Calculated properties

Q: What does HSE06 give for a neutral vacancy on the Ir sublattice (site 2 of 3) in La₂TiIr₄Ge₃ (P4̄m2) (30-atom supercell)?
A: The density of states within about 0.4 eV of the Fermi energy is 0.519 states/eV per atom.

Task: estimate the SG4 result for Y2Pd2Cu3 (C2/m).
Answer: density of states within about 0.2 eV of the Fermi energy 0.497 states/eV per atom

Q: What does PBEsol give for the (11-20) surface of InTeS2 (R-3m) (7.5 Å film) (remark: doubtful: the k-mesh, or the interpolation on it, may be too coarse)?
A: The density of states within about 0.2 eV of the Fermi energy is 0.222 states/eV per atom.

Task: estimate the r2SCAN result for Zr₄CoIrPt₂Cu₄Al₄ (I4̄2m).
Answer: average volume per atom 15.4 Å³/atom

Task: estimate the r2SCAN result for Cd₂MgZnO₄ (P1).
Answer: m_h* (harmonic average over directions) 0.631 m₀ and enthalpy of mixing ΔH_mix from the Cm end members CdZnO₂ and CdMgO₂ -0.552 meV/atom

Task: estimate the N12 result for a (101) slab of Sc₃ZnAl₂ (P4/mmm) (t_film = 12.5 Å).
Answer: work function φ 3.40 eV

Q: What does r2SCAN give for the (11-20) surface of Hf2CN4 (P-3m1) (8.8 Å film)?
A: The ionization energy is 5.10 eV.

Task: estimate the r2SCAN result for As substituting for Sb in GaAlSb2 (C222) (1 in 16) (remark: doubtful: the cells may differ in a second way, such as a distortion that only some of them made, so their differences needn't come from the stated change).
Answer: substitution energy E_sub -0.22 eV

Q: What does r2SCAN give for a (010) slab of FePd₅ (Cmmm) (t_film = 22.9 Å)?
A: The magnetic moment is 0.87 μ_B/atom.

Q: What does PBEsol give for Ge substituting for Al (site 2 of 2) in Co4GaAl3 (Pmmm) (1 in 12)?
A: The substitution energy E_sub is 0.84 eV.

Task: estimate the PBEsol result for ordered Hf₂Sn₀.₅Ge₀.₅ (P4/mcc).
Answer: calculated bandgap energy 0.00 eV

Task: estimate the r2SCAN+D3(BJ)-ATM result for V substituting for W in WN2 (Fd-3m) (25% V) (remark: doubtful).
Answer: cell spin magnetic moment 0.004 μ_B and max. atomic spin moment m_s 0.001 μ_B

Q: What does PBEsol give for a (010) slab of Ta₃Al (Cmcm) (t_film = 14.2 Å)?
A: The surface energy σ is 2.75 J/m2.

Q: What does mBEEF give for a (101̄0) thin film of Sc₃Ir₂In₃ (~13 Å thick, indexed on the ordered crystal's axes, outermost Sc replaced by Hf)?
A: The density of states within about 0.2 eV of the Fermi energy is 0.703 states/eV per atom.

Q: What does PBEsol give for Ni3AgC (Pm-3m)?
A: The density of states within about 0.4 eV of the Fermi energy is 0.767 states/eV per atom, the spin polarization near the Fermi level is -5.19 % and the max. atomic spin moment m_s is 0.184 μ_B.

Q: What does r2SCAN give for a 2D sheet of Hf₂TiS₅Se?
A: The ionization energy is 6.32 eV.